Computed values

compound; system; method; remark; reaction energy from the separated reactants to the adsorbed products [eV]
amorphous HfO₂ surface with an OH density of 6.7 nm⁻²; "reaction O-H* + MoO2Cl2 → O-MoO2Cl* + HCl at a full inhibitor layer of bis(dimethylamino)dimethylsilane (bound by SiMe2(NMe2)2 + H* → SiC4H12N* + C2H7N; 1.7 per nm²), A = 1.19 nm² per cell"; r²SCAN+rVV10; "not checked against measurements; a structure isn't fully relaxed; one patch of a glass that a learned potential made"; -0.92